Task: estimate the HSE06 on r2SCAN+rVV10 geometries result for Pb-doped anatase TiO2 with 1 Pb substituting for Ti and 1 oxygen vacancy per 12 formula units (most stable configuration found, fully relaxed cell) (remark: the same calculation in r2SCAN+rVV10 missed its lab check; the rutile cell is partly reconstructed; the rutile cell can't hold a distortion that may lower it; the anatase cell is partly reconstructed; these methods wrongly put other TiO2 phases below rutile).
Answer: energy relative to the rutile phase -129.6 meV per formula unit

Q: What does rev-vdW-DF2//r2SCAN+rVV10 give for the reaction O-H* + O-SiMe2(NMe2)* → (O)2SiMe2* + HNMe2 (later ligand exchange; following O-H* + SiMe2(NMe2)2 → O-SiMe2(NMe2)* + HNMe2; the grafted Si is bonded to one O of the surface) on hydroxylated alpha-Al2O3 (0001) surface with 15.3 bridging OH groups per square nanometre (periodic surface cell, 1.37 nm²) (remark: r2SCAN+rVV10 missed its lab check on barriers)?
A: The activation barrier is 0.92 eV and the reverse barrier (from the adsorbed products) is 0.85 eV.

Task: estimate the HSE06 hybrid DFT result for an Al–H defect pair (Al_Si–H_i) in sinoite (Si2N2O) (charge -1, spin 1/2, about C1 symmetry, nucleus: Si with 1 O at 1.64 Å and 3 N at 1.68 to 1.74 Å, 3.1 Å from the atom with the most spin) (remark: this charge is never the stable one; the isotropic part lacks core polarization).
Answer: principal ²⁹Si hyperfine value (smallest in size) 0.19 MHz, principal ²⁹Si hyperfine value (middle in size) 1.66 MHz and principal ²⁹Si hyperfine value (largest in size) 1.98 MHz

Q: What does ωB97M-V/C-PCM//B3LYP-D4 give for F⁻-induced Si–O bond scission in the SiO2 model cluster SiF3-OSi(OSiH3)3 in water (3 additional explicit water molecules, 1 M etchant, associative mechanism, second alternative to the lowest pathway found) (remark: this method missed its lab check; rough, as a constrained structure stands in for a saddle)?
A: The Gibbs energy barrier at 25 °C (largest rise from the reactants or any minimum reached first) is 41.1 kJ/mol.

Task: estimate the unimolecular rate theory on ωB97M(2)//PBE0-D3(BJ) result for gaseous CO2 (10 Pa in 100 Pa of N2) (remark: the same calculation in ωB97M-V missed its lab check on main-group rates; the fastest channel needs a change of spin, so may be far slower).
Answer: log10 of an upper bound on the total one-step unimolecular decomposition rate in s⁻¹ (100 °C) -63.1, log10 of an upper bound on the total one-step unimolecular decomposition rate in s⁻¹ (200 °C) -47.6, log10 of an upper bound on the total one-step unimolecular decomposition rate in s⁻¹ (300 °C) -37.5 and log10 of an upper bound on the total one-step unimolecular decomposition rate in s⁻¹ (400 °C) -30.4

Q: What does LAK + Landauer transport give for substitutional Cu on the Mo site at the (112)[1-10] symmetric tilt grain boundary of C11b MoSi2 (GB solute coverage = 4.89 atoms nm⁻²) (remark: the same calculation in r2SCAN missed its lab check on pure metals' clean boundaries; the functionals differ widely on the added resistance; may not be converged; sensitive to the cell, as the crystal has few channels)?
A: The specific resistance added to the clean boundary's is 24.2 fΩ m², the specific resistance is 40.5 fΩ m², the mean electron reflection probability is 82.5 % and the Landauer conductance per area is 0.02035 ×10¹⁵ S/m².

Q: What does r2SCAN meta-GGA give for Mo (Im-3m, no. 229) ([211] tensile deformation with full transverse and shear relaxation)?
A: The true tensile stress (at 1% tensile strain) is 2.85 GPa, the true tensile stress (at 2.5% tensile strain) is 6.94 GPa, the true tensile stress (at 5% tensile strain) is 12.9 GPa, the true tensile stress (at 7.5% tensile strain) is 17.6 GPa, the true tensile stress (at 10% tensile strain) is 21.1 GPa and the true tensile stress (at 12.5% tensile strain) is 23.5 GPa.

Q: What does ωB97M-V/C-PCM//B3LYP-D4 give for the breaking of the Ge-O bond in a cluster model of GeO2, Ge(OH)3-OGe(OH)3, on reaction with H2PO4⁻ in the aqueous phase (microsolvated by 3 extra waters, 1 mol/L etchant, associative route) (remark: this method missed its lab check; the change with temperature is unreliable)?
A: The log10 of the Eyring rate per bond in s⁻¹ (80 °C, 1 mol/L of etchant) is 6.1 and the log10 of the Eyring rate per bond in s⁻¹ (160 °C, 1 mol/L of etchant) is 7.3.